Calculated properties

| Crystal | Case | Theory | Remark | Bond strength (BDE, 0 K) [eV] |
|---|---|---|---|---|
| gas-phase dissociation GaCl3(NCMe) → GaCl2(NCMe) + Cl | NCMe: acetonitrile | r2SCAN-D4//ωB97X-D3(BJ) | not checked against measurements | 4.37 |
| the gas-phase dissociation GeMeI2 → GeMeI + I | - | PBE0-D3(BJ)//ωB97X-D3(BJ) | not checked against measurements | 1.64 |
| gas-phase bond fission of IrF<sub>3</sub>(OH) yielding IrF<sub>2</sub>(OH) + F | - | r2SCAN-D4//ωB97X-D3(BJ) | not checked against measurements | 4.14 |
| the gas-phase dissociation AlMe2(SiH3) → AlMe(SiH3) + CH3 | - | r2SCAN-D4//ωB97X-D3(BJ) | not checked against measurements | 3.17 |
| homolytic cleavage of the C–Cl bond in gaseous CCl | - | ωB97M-V//ωB97X-D3(BJ) | not checked against measurements | 4.19 |
| gas-phase dissociation AlMe2(OiPr) → AlMe(OiPr) + CH3 | - | PBE0-D3(BJ)//ωB97X-D3(BJ) | not checked against measurements | 3.38 |
| gas-phase dissociation HfCl3(OEt) → HfCl2(OEt) + Cl | - | B2GP-PLYP-D3(BJ)//ωB97X-D3(BJ) | not checked against measurements | 5.33 |
| gas-phase dissociation InMe2(OtBu) → InMe2 + OtBu | - | PBE0-D3(BJ)//ωB97X-D3(BJ) | not checked against measurements | 3.28 |
| gas-phase dissociation ZrCl2(OMe) → ZrCl2 + OCH3 | - | CCSD(T)//ωB97X-D3(BJ) | not checked against measurements | 5.41 |
| gas-phase dissociation AlH(NEt2) → Al(NEt2) + H | - | PBE0-D3(BJ)//ωB97X-D3(BJ) | not checked against measurements | 1.80 |
| gas-phase dissociation GaMe(OMe) → Ga(OMe) + CH3 | - | PBE0-D3(BJ)//ωB97X-D3(BJ) | not checked against measurements | 0.94 |
| gas-phase dissociation Rh(CO)(CNMe) → Rh(CO) + CNMe | CNMe: methyl isocyanide | PBE0-D3(BJ)//ωB97X-D3(BJ) | not checked against measurements | 1.87 |
| the gas-phase dissociation HfF2Cl → HfFCl + F | - | CCSD(T)//ωB97X-D3(BJ) | not checked against measurements; spin-contaminated | 6.74 |
| the gas-phase dissociation 1-C4H8 → allyl + CH3 | parent molecule: 1-butene, allyl: allyl radical | ωB97M-V//ωB97X-D3(BJ) | not checked against measurements | 3.18 |
| gas-phase dissociation AlMe2(dmp) → AlMe2 + dmp | dmp: 3-dimethylaminopropyl | B2GP-PLYP-D3(BJ)//ωB97X-D3(BJ) | not checked against measurements | 4.35 |
| gas-phase dissociation SnMe(NH2) → Sn(NH2) + CH3 | - | CCSD(T)//ωB97X-D3(BJ) | not checked against measurements | 2.46 |
| homolytic cleavage of the B–S bond in gaseous BS | - | PBE0-D3(BJ)//ωB97X-D3(BJ) | not checked against measurements | 5.91 |
| the gas-phase dissociation Nb(O)Me3 → NbMe3 + O | - | r2SCAN-D4//ωB97X-D3(BJ) | not checked against measurements | 8.16 |
| the gas-phase dissociation PH2(SiH3) → PH2 + SiH3 | - | ωB97M-V//ωB97X-D3(BJ) | not checked against measurements | 3.06 |
| gas-phase dissociation BCpCl2 → BCpCl + Cl | - | r2SCAN-D4//ωB97X-D3(BJ) | not checked against measurements | 4.80 |
| Pt(PF<sub>3</sub>)<sub>2</sub> + PF<sub>3</sub> dissociation channel of the isolated Pt(PF<sub>3</sub>)<sub>3</sub> molecule | - | B2GP-PLYP-D3(BJ)//ωB97X-D3(BJ) | not checked against measurements | 1.42 |
| gas-phase bond fission of NO<sub>2</sub> yielding NO + O | - | r2SCAN-D4//ωB97X-D3(BJ) | not checked against measurements | 3.61 |
| gas-phase dissociation PdCl2(PMe3) → PdCl(PMe3) + Cl | - | ωB97M-V//ωB97X-D3(BJ) | not checked against measurements | 3.19 |
| gas-phase dissociation MoOCl(OiPr) → MoCl(OiPr) + O | - | PBE0-D3(BJ)//ωB97X-D3(BJ) | not checked against measurements | 6.53 |